Calculated properties

r2SCAN+SOC run on V2Sc2Ge2N (I4/mmm, tetragonal) finished: magnetic anisotropy constant K = 0.24 MJ/m³, magneto-crystalline anisotropy energy E_MCA = 0.083 meV per magnetic atom
r2SCAN+SOC run on GaCo2La2 (P4/mbm, tetragonal) finished: magnetic anisotropy constant K = 0.30 MJ/m³, magneto-crystalline anisotropy energy E_MCA = 0.10 meV per magnetic atom
r2SCAN+SOC run on CsBeCrS3 (Cmcm) finished: magnetic anisotropy constant K = 0.034 MJ/m³, magneto-crystalline anisotropy energy E_MCA = 0.028 meV per magnetic atom
r2SCAN+SOC run on NiCoLaP2 (I-4m2, tetragonal) finished: magnetic anisotropy constant K = 0.14 MJ/m³, magneto-crystalline anisotropy energy E_MCA = 0.072 meV per magnetic atom, μ₀H_a = 1.4 T, hardness parameter κ = 1.69, theoretical maximum energy product = 13 kJ/m³
r2SCAN+SOC run on Rb2CrH5 (P4/mmm) finished: magnetic anisotropy constant K = -0.039 MJ/m³, magneto-crystalline anisotropy energy E_MCA = -0.036 meV per magnetic atom
r2SCAN+SOC run on GaV6Ge (Pm-3, cubic) finished: magnetic anisotropy constant K = 0.015 MJ/m³, magneto-crystalline anisotropy energy E_MCA = 0.0017 meV per magnetic atom
r2SCAN+SOC run on CrPO4F (P-1, triclinic) finished: magnetic anisotropy constant K = 0.061 MJ/m³, magneto-crystalline anisotropy energy E_MCA = 0.031 meV per magnetic atom
r2SCAN+SOC run on chromium aluminum carbide (Cr2AlC) (R3m, rhombohedral) finished: magnetic anisotropy constant K = 0.11 MJ/m³, magneto-crystalline anisotropy energy E_MCA = 0.015 meV per magnetic atom